Computed values

Nb3Ge5 [Immm], NSP calculation / r²SCAN / computed band gap: 0.00 eV
WBaF8 [P-1] / r²SCAN / computed band gap: 3.46 eV